compound & case & theory & remark & ⁷¹Ga C_Q [MHz] & quadrupolar asymmetry \\
\hline
InGaZnO4 (amorphous, quench rate = 3 K/ps) & Ga atom (bonded to 4 O; 2.31 Å from the defect) at interstitial H (charge +1; as a hydroxyl; nearest metals Ga at 2.3 Å, Ga at 2.6 Å, In at 2.8 Å, In at 3.1 Å and In at 3.1 Å) & r²SCAN & such values missed their lab check; a learned potential made the glass & -22.6 & 0.11 \\